{"formula": "B* on Si-terminated NiSi₂(111)", "case": "2.0 B atoms/nm², most stable site", "xc": "r²SCAN+rVV10 on rescaled rev-vdW-DF2 geometries", "remark": "the same calculation in rev-vdW-DF2 missed its lab check on pure metals", "Ead of B with μ_B = E(BH₃) − (3/2) E(H₂) (gas-phase molecules, negative if exothermic) [eV]": 0.96}
{"formula": "atomic O on the Si/Ti-terminated C54-TiSi2(131) surface", "case": "axes a < b < c, 1.4 O atoms/nm², most stable site", "xc": "BEEF-vdW on rescaled rev-vdW-DF2 geometries", "remark": "the same calculation in rev-vdW-DF2 missed its lab check on pure metals", "binding energy of O on the surface with respect to gaseous H₂O − H₂ (negative when exothermic) [eV]": -1.81}
{"formula": "one HF molecule on an unsupported monolayer of h-BN perforated by an N-centred four-atom vacancy cluster with 6 singly H-capped rim atoms", "xc": "RPBE-D3(0) on r²SCAN+rVV10 geometries", "remark": "r2SCAN+rVV10 missed its lab check on the few such cases measured", "physisorption energy (negative if bound) [eV]": -0.330}
{"formula": "surface-bound S atom on a slab of CoAl(110) with Al and Co in the top layer", "case": "1.5 S atoms/nm², most stable site", "xc": "BEEF-vdW on rescaled rev-vdW-DF2 geometries", "remark": "the same calculation in rev-vdW-DF2 missed its lab check on pure metals", "binding energy of S on the surface with respect to gaseous H₂S − H₂ (negative when exothermic) [eV]": -1.89}